{"compound": "1T-NbS2", "system": "-1% uniaxial strain parallel to [0001]", "method": "rev-vdW-DF2", "DOS within ~0.2 eV of E_F [states/eV per atom]": 0.579, "mean carrier speed at the Fermi energy [10⁵ m/s]": 4.585, "strain-induced change in total energy [meV per atom]": 0.522, "applied uniaxial stress (σ > 0 for tension) [GPa]": -0.599}
{"compound": "tetragonal Sc3Ga intermetallic", "space_group": "#139", "method": "rMS-RPBEl", "DOS within ~0.2 eV of E_F [states/eV per atom]": 0.861, "mean carrier speed at the Fermi energy [10⁵ m/s]": 1.933, "relative energy vs. the P63/mmc polymorph [meV per atom]": 41.85}